First-principles data

crystal	space group	theory	remark	result
TiZr2N	Immm	hybrid DFT (HSE06)	-	density of states within about 0.4 eV of the Fermi level 0.441 states/eV per atom; highest zone-centre vibration of the computed cell 633.1 cm⁻¹
Ga3AlN2Sb2	Cmm2	DFT (r2SCAN)	-	density of states within about 0.4 eV of the Fermi level 0.234 states/eV per atom; highest zone-centre vibration of the computed cell 669.2 cm⁻¹
SnSTe	F-43m	DFT (r2SCAN)	-	density of states within about 0.4 eV of the Fermi level 0.269 states/eV per atom
NbVRh2Pt2Zn2	C222	DFT-PBEsol	doubtful: it relaxed to a cell whose proportions differ from the given one's by over 8%	density of states within about 0.4 eV of the Fermi level 0.608 states/eV per atom; spin polarisation near the Fermi level 24.14 %; shear modulus (Hill average) 85.71 GPa; Young's modulus (Hill average) 229.2 GPa; highest zone-centre vibration of the computed cell 264.1 cm⁻¹; largest spin moment on one atom 0.505 μB
Ir3NiSi2	P-4m2	DFT-PBEsol	-	density of states within about 0.4 eV of the Fermi level 0.617 states/eV per atom
PdCu3	R-3m	WC	-	density of states within about 0.4 eV of the Fermi level 0.386 states/eV per atom
Sr8PtAu	C2/m	MS-B86bl	-	density of states within about 0.4 eV of the Fermi level 0.906 states/eV per atom; energy of mixing from Sr4Pt and Sr4Au in the P2/m structure 0.364 meV/atom
La2AuZn3	Pmm2	vdW-DF-cx	-	density of states within about 0.4 eV of the Fermi level 0.885 states/eV per atom
PtCu4	I4/m	DFT-PBEsol	-	density of states within about 0.4 eV of the Fermi level 0.370 states/eV per atom
TaVCu6Zn4	I4/mmm	r2SCAN+SOC	-	density of states within about 0.4 eV of the Fermi level 0.474 states/eV per atom
MnFePt2Ni8	C2/m	hybrid DFT (HSE06)	-	density of states within about 0.4 eV of the Fermi level 0.237 states/eV per atom; spin polarisation near the Fermi level -15.19 %; largest spin moment on one atom 4.144 μB; energy of mixing from MnPtNi4 and FePtNi4 in the Cmmm structure -11.07 meV/atom
BaRh2GaP	Fmm2	DFT (r2SCAN)	-	density of states within about 0.4 eV of the Fermi level 0.272 states/eV per atom; highest zone-centre vibration of the computed cell 375.7 cm⁻¹